DFT results

## wurtzite GaN with Nd on 16.7% of the cation sites, stress-free, one quasi-random Ga40Nd8N48 cell, single domain
HSE06 results
remark: not checked against measurements
C11: 276 GPa
C12: 125 GPa
C13: 106 GPa
C33: 289 GPa
C44: 73 GPa

## Al-substituted polar orthorhombic HfO₂ with Al on 6.25% of cation sites and 1.56% of the O sites vacant to compensate it, (001) film at +1% biaxial strain, one quasi-random Hf30Al2O63 cell, single domain, axis 1 the long one and 3 along the polarization as counted from fluorite
PBEsol results
remark: not checked against measurements
C11: 291 GPa
C22: 367 GPa
C33: 375 GPa
C23: 123 GPa
C13: 91 GPa
C12: 103 GPa

## wurtzite-type AlN with scandium on 25% of the cation sites, segregated to every second (0001) plane, stress-free, Al36Sc12N48 cell, single domain
r²SCAN+rVV10 results
C11: 332 GPa
C12: 139 GPa
C13: 127 GPa
C33: 271 GPa
C44: 96 GPa

## wurtzite Al0.75Sc0.25N with B on 8.33% of the cation sites, (0001) film at +3% biaxial strain, one quasi-random Al32Sc12B4N48 cell, single domain
PBEsol results
remark: not checked against measurements
C11: 257 GPa
C12: 115 GPa
C13: 114 GPa
C33: 150 GPa
C44: 111 GPa

## wurtzite AlN with Ca on 16.7% of the cation sites and Ti on 16.7% of the cation sites, (0001) film at 0% biaxial strain, one quasi-random Al32Ca8Ti8N48 cell, single domain
PBEsol results
remark: not checked against measurements
C11: 272 GPa
C12: 131 GPa
C13: 113 GPa
C33: 222 GPa
C44: 79 GPa

## wurtzite AlN alloyed with Y at 33.3% of the cation sites, (0001) film at +3% biaxial strain, one quasi-random Al32Y16N48 cell, single domain
r2SCAN results
remark: not checked against measurements
C11: 229 GPa
C12: 108 GPa
C13: 109 GPa
C33: 198 GPa
C44: 94 GPa

## polar o-Hf₀.₅Zr₀.₅O₂ (Pca2_1) with a cation sublattice that is 12.5% Mo and 6.25% vacant, the vacancies compensating the Mo, stress-free, one quasi-random Zr14Hf12Mo4O64 cell, single domain, axis 1 the long one and 3 along the polarization as counted from fluorite
r²SCAN+rVV10 results
remark: not checked against measurements
C11: 195 GPa
C22: 287 GPa
C33: 287 GPa
C23: 108 GPa
C13: 56 GPa
C12: 93 GPa

## wurtzite GaN alloyed with Lu at 8.33% of the cation sites, (0001) film at -3% biaxial strain, one quasi-random Ga44Lu4N48 cell, single domain
r²SCAN+rVV10 results
remark: not checked against measurements
C11: 372 GPa
C12: 174 GPa
C13: 124 GPa
C33: 409 GPa
C44: 77 GPa

## Zn and Hf co-doped wurtzite AlN (16.7% and 16.7% of cation sites, respectively), (0001) film at +2% biaxial strain, one quasi-random Al32Zn8Hf8N48 cell, single domain
LDA results
remark: not checked against measurements
C11: 299 GPa
C12: 133 GPa
C13: 126 GPa
C33: 208 GPa
C44: 101 GPa

## wurtzite GaN with Y on 50% of the cation sites, stress-free, one quasi-random Ga24Y24N48 cell, single domain
r2SCAN results
remark: not checked against measurements
C11: 175 GPa
C12: 114 GPa
C13: 113 GPa
C33: 162 GPa
C44: 65 GPa

## w-AlN with 12.5% Ge and 4.17% compensating vacancies on the cation sublattice, stress-free, one quasi-random Al40Ge6N48 cell, single domain
LDA results
remark: not checked against measurements
C11: 361 GPa
C12: 130 GPa
C13: 102 GPa
C33: 341 GPa
C44: 105 GPa

## wurtzite GaN alloyed with La at 41.7% of the cation sites, stress-free, one quasi-random Ga28La20N48 cell, single domain
LDA results
remark: not checked against measurements
C11: 131 GPa
C12: 87 GPa
C13: 94 GPa
C33: 176 GPa
C44: 28 GPa

## polar orthorhombic (Pca21) Hf0.5Zr0.5O2 with Y on 12.5% of the cation sites and compensating vacancies on 3.12% of the O sites, (001) film at +2% biaxial strain, one quasi-random Hf14Zr14Y4O62 cell, single domain, axis 1 the long one and 3 along the polarization as counted from fluorite
LDA results
remark: not checked against measurements
C11: 298 GPa
C22: 358 GPa
C33: 350 GPa
C23: 120 GPa
C13: 109 GPa
C12: 107 GPa

## Ga-substituted polar orthorhombic ZrO₂ with Ga on 6.25% of cation sites and 1.56% of the O sites vacant to compensate it, (111) film at +2% biaxial strain, one quasi-random Zr30Ga2O63 cell, single domain, axis 1 the long one and 3 along the polarization as counted from fluorite
r2SCAN results
remark: not checked against measurements; the polar phase is strongly distorted
C11: 213 GPa
C22: 313 GPa
C33: 358 GPa
C23: 97 GPa
C13: 50 GPa
C12: 49 GPa

## wurtzite ZnO alloyed with Ca at 8.33% of the cation sites, (0001) film at +2% biaxial strain, one quasi-random Zn44Ca4O48 cell, single domain
LDA results
remark: not checked against measurements
C11: 205 GPa
C12: 125 GPa
C13: 111 GPa
C33: 163 GPa
C44: 41 GPa

## Zn-substituted polar orthorhombic ZrO₂ with Zn on 3.12% of cation sites and 1.56% of the O sites vacant to compensate it, (111) film at +2% biaxial strain, one quasi-random Zr31ZnO63 cell, single domain, axis 1 the long one and 3 along the polarization as counted from fluorite
r²SCAN+rVV10 results
remark: not checked against measurements
C11: 269 GPa
C22: 355 GPa
C33: 363 GPa
C23: 113 GPa
C13: 75 GPa
C12: 96 GPa

## wurtzite Ga₀.₇₅Sc₀.₂₅N alloyed with Gd at 8.33% of the cation sites, stress-free, one quasi-random Ga32Sc12Gd4N48 cell, single domain
r²SCAN+rVV10 results
remark: not checked against measurements
C11: 267 GPa
C12: 142 GPa
C13: 119 GPa
C33: 228 GPa
C44: 73 GPa

## wurtzite Ga0.75Sc0.25N with Lu on 4.17% of the cation sites, stress-free, one quasi-random Ga34Sc12Lu2N48 cell, single domain
HSE06 results
remark: not checked against measurements
C11: 295 GPa
C12: 138 GPa
C13: 119 GPa
C33: 252 GPa
C44: 82 GPa

## Ba-substituted polar orthorhombic HfO₂ with Ba on 3.12% of cation sites and 1.56% of the O sites vacant to compensate it, stress-free, one quasi-random Hf31BaO63 cell, single domain, axis 1 the long one and 3 along the polarization as counted from fluorite
LDA results
remark: not checked against measurements
C11: 406 GPa
C22: 378 GPa
C33: 376 GPa
C23: 127 GPa
C13: 127 GPa
C12: 158 GPa

## w-ZnO with 4.17% Ga and 2.08% compensating vacancies on the cation sublattice, stress-free, one quasi-random Zn45Ga2O48 cell, single domain
PBEsol results
remark: not checked against measurements
C11: 191 GPa
C12: 115 GPa
C13: 101 GPa
C33: 202 GPa
C44: 35 GPa

## wurtzite ZnO with Na on 4.17% of the cation sites and Y on 4.17% of the cation sites, stress-free, one quasi-random Zn44Na2Y2O48 cell, single domain
HSE06 results
remark: not checked against measurements
C11: 197 GPa
C12: 115 GPa
C13: 101 GPa
C33: 184 GPa
C44: 41 GPa

## ZrO₂ in the polar orthorhombic Pca2_1 structure with Al replacing 6.25% and Y replacing 6.25% of the cations, charge-balanced by vacancies on 3.12% of the O sites, stress-free, one quasi-random Zr28Al2Y2O62 cell, single domain, axis 1 the long one and 3 along the polarization as counted from fluorite
HSE06 results
remark: not checked against measurements; a more distorted form of the stress-free polar phase is lower
C11: 276 GPa
C22: 368 GPa
C33: 356 GPa
C23: 122 GPa
C13: 85 GPa
C12: 115 GPa

## Li and Hf co-doped wurtzite GaN (8.33% and 16.7% of cation sites, respectively), stress-free, one quasi-random Ga36Hf8Li4N48 cell, single domain
PBEsol results
remark: not checked against measurements
C11: 270 GPa
C12: 119 GPa
C13: 101 GPa
C33: 242 GPa
C44: 72 GPa

## Sr and Hf co-doped wurtzite AlN (8.33% and 8.33% of cation sites, respectively), stress-free, one quasi-random Al40Sr4Hf4N48 cell, single domain
r2SCAN results
remark: not checked against measurements
C11: 316 GPa
C12: 132 GPa
C13: 110 GPa
C33: 296 GPa
C44: 96 GPa

## wurtzite GaN alloyed with Sc at 16.7% of the cation sites, (0001) film at 0% biaxial strain, one quasi-random Ga40Sc8N48 cell, single domain
LDA results
remark: not checked against measurements
C11: 319 GPa
C12: 144 GPa
C13: 120 GPa
C33: 312 GPa
C44: 83 GPa

## polar orthorhombic (Pca21) ZrO2 with S on 3.12% of the anion sites, stress-free, Zr32O62S2 cell, single domain, axis 1 the long one and 3 along the polarization as counted from fluorite
r²SCAN+rVV10 results
remark: not checked against measurements
C11: 369 GPa
C22: 352 GPa
C33: 334 GPa
C23: 122 GPa
C13: 106 GPa
C12: 155 GPa

## wurtzite GaN alloyed with Yb at 25% of the cation sites, stress-free, one quasi-random Ga36Yb12N48 cell, single domain
r2SCAN results
remark: not checked against measurements
C11: 273 GPa
C12: 131 GPa
C13: 115 GPa
C33: 253 GPa
C44: 75 GPa

## polar orthorhombic (Pca21) ZrO2 with Zn on 9.38% of the cation sites and compensating vacancies on 4.69% of the O sites, stress-free, one quasi-random Zr29Zn3O61 cell, single domain, axis 1 the long one and 3 along the polarization as counted from fluorite
PBEsol results
remark: not checked against measurements
C11: 315 GPa
C22: 325 GPa
C33: 336 GPa
C23: 132 GPa
C13: 117 GPa
C12: 133 GPa

## Na and Ga co-doped wurtzite ZnO (8.33% and 8.33% of cation sites, respectively), stress-free, one quasi-random Zn40Na4Ga4O48 cell, single domain
LDA results
remark: not checked against measurements
C11: 203 GPa
C12: 125 GPa
C13: 110 GPa
C33: 198 GPa
C44: 36 GPa

## Zn and Si co-doped wurtzite GaN (8.33% and 8.33% of cation sites, respectively), stress-free, one quasi-random Ga40Zn4Si4N48 cell, single domain
HSE06 results
remark: not checked against measurements
C11: 362 GPa
C12: 132 GPa
C13: 98 GPa
C33: 390 GPa
C44: 98 GPa

## Er-substituted polar orthorhombic Hf₀.₅Zr₀.₅O₂ with Er on 18.8% of cation sites and 4.69% of the O sites vacant to compensate it, stress-free, one quasi-random Hf13Zr13Er6O61 cell, single domain, axis 1 the long one and 3 along the polarization as counted from fluorite
PBEsol results
remark: not checked against measurements; a more distorted form of the stress-free polar phase is lower
C11: 332 GPa
C22: 370 GPa
C33: 358 GPa
C23: 126 GPa
C13: 106 GPa
C12: 136 GPa

## Sr-substituted polar orthorhombic ZrO₂ with Sr on 3.12% of cation sites and 1.56% of the O sites vacant to compensate it, (001) film at +1% biaxial strain, one quasi-random Zr31SrO63 cell, single domain, axis 1 the long one and 3 along the polarization as counted from fluorite
r²SCAN+rVV10 results
remark: not checked against measurements
C11: 311 GPa
C22: 354 GPa
C33: 344 GPa
C23: 110 GPa
C13: 92 GPa
C12: 110 GPa